DFT results

Si32P4O74 supercell representing PSG with Si/P = 8, reaction Si-O + H2S → Si-SH + H-O of one molecule with one Si-O bond, lowest located in a site search for this bond type / rev-vdW-DF2 on r²SCAN+rVV10 geometries (remark: the same calculation in r2SCAN+rVV10 missed its lab check on reaction energies; the glass is a bond-switching model) / energy of the product minus that of the free molecule plus the empty glass: 0.11 eV
reaction C2H6* → 2 CH3* on Al/Cu-terminated η2-CuAl(001) (axes b < c < a) / rev-vdW-DF2 (remark: not checked against measurements) / reaction energy with each species adsorbed separately: -0.50 eV
step HCl* → Cl* + H* on the Si-terminated NbSi2(10-12) surface with a Cl precoverage of 5.2 nm⁻², lateral cell area: 1.53 nm² / r²SCAN+rVV10//rev-vdW-DF2 (remark: not checked against measurements) / reaction energy with each species adsorbed separately: -1.11 eV
*CH3NCH → *CH3N + *CH on the Al-terminated (10-11) facet of Ni2Al3 / RPBE//rev-vdW-DF2 (remark: not checked against measurements) / reaction energy with each species adsorbed separately: -1.17 eV
the reaction Ti(CH3)Cl3* + AlH2* → Ti(CH3)Cl2* + AlH2Cl* on Al-terminated Al3Ti(110) / RPBE//rev-vdW-DF2 (remark: this method puts whole depositions too far uphill) / reaction energy with each species adsorbed separately: -0.11 eV
the reaction Al(N(CH3)2)2(Cp)* → Al(N(CH3)2)(Cp)* + N(CH3)2* on Al-terminated NiAl(100) / optB88-vdW//rev-vdW-DF2 (remark: this method puts whole depositions too far uphill; an adsorbate's ring lies on the surface, and has nearly left its metal) / reaction energy with each species adsorbed separately: -0.13 eV
a-SiO2 (4.1 F/nm²), etch step (*O)3SiF + CH3F(g) → (*O)2SiF2 + *OCH3 (CH3F breaking the Si-O back bond), fourfold-coordinated Si, initially 1.56 Å from F and 1.61/1.62/1.64 Å from its O neighbors, 1.61 Å bond dissociates, 1.45 nm² simulation cell / HSE06-D3(BJ)//r²SCAN+rVV10 with a ωB97M-V cluster correction (remark: not checked against measurements; one patch of a glass that a learned potential made; one site of one small amorphous model; other bonds change too; the surface is metastable, as it has a lower form) / product energy minus the sum of the isolated reactant energies: 0.68 eV
the reaction Si2H6* → 2 SiH3* on Si-terminated tetragonal WSi2(112) precovered with 4.0 N(CH3)2 per nm², 1.24 nm² cell / rev-vdW-DF2 (remark: not checked against measurements) / reaction energy with each species adsorbed separately: -0.61 eV
GaN(0001) with 75 % F coverage relative to top-layer Ga, ligand transfer F* + SiHCl(CH3)2 → Cl* + SiHF(CH3)2, which hands Cl to a top Ga atom (originally bonded to 3 N and 3 F), A = 1.40 nm² per surface cell / HSE06-D3(BJ)//r²SCAN+rVV10 (remark: not checked against measurements; other bonds change too; the polar slab has an unscreened field) / energy change of reaction, separated reactants to products after desorption: -0.71 eV / desorption energy of the volatile product: 1.33 eV
H2O* dissociation to OH* and H* on the PhEt-covered Mo(321) surface (1.2 PhEt/nm²), 1.67 nm² cell, PhEt: ethylbenzene / RPBE//rev-vdW-DF2 (remark: not checked against measurements) / reaction energy with each species adsorbed separately: -1.68 eV
the reaction CH3OH* → CH3O* + H* on Si-terminated HfSi(210) (axes b < c < a) / optB88-vdW//rev-vdW-DF2 (remark: not checked against measurements) / reaction energy with each species adsorbed separately: -0.66 eV
Rh(100): cyclo[C(O)CCH2CHCHCCHCH]* → cyclo[C(O)CCHCHCHCCHCH]* + H* / r²SCAN+rVV10//rev-vdW-DF2 (remark: not checked against measurements) / reaction energy with each species adsorbed separately: -0.11 eV
reaction Ir(C2H4)2(Cp)* + O* → Ir(C2H4)2* + cyclo[CH(O)CHCHCHCH]* on Ir(100) / RPBE//rev-vdW-DF2 (remark: this method puts whole depositions too far uphill; a bond is so stretched that an adsorbate may be little more than its pieces) / reaction energy with each species adsorbed separately: -2.59 eV
elementary step CoF2* → CoF* + F* at the Co/Si-terminated (110) surface of CoSi2 / optB88-vdW//rev-vdW-DF2 (remark: this method puts whole depositions too far uphill) / reaction energy with each species adsorbed separately: -0.89 eV
the reaction ZrCl4* + AlCl2* → AlCl3* + ZrCl3* on Al-terminated D023-ZrAl3(110) / optB88-vdW//rev-vdW-DF2 (remark: this method puts whole depositions too far uphill) / reaction energy with each species adsorbed separately: 0.48 eV
glassy Al3O3N, reaction Al-O + HCl → Al-Cl + H-O of one molecule with one Al-O bond, single site chosen for a low-energy product: bond length 1.7 Å, Al under attack with 4 O neighbors, departing O with 2 Al neighbors and a bond angle of 166° / r²SCAN on r²SCAN+rVV10 geometries (remark: the same calculation in r2SCAN+rVV10 missed its lab check on reaction energies; a learned potential made the glass; other bonds change too; the search is unsure in glasses with a metal; the molecule falls apart with no barrier; the attacked bond doesn't fully break) / energy of the product minus that of the free molecule plus the empty glass: 0.46 eV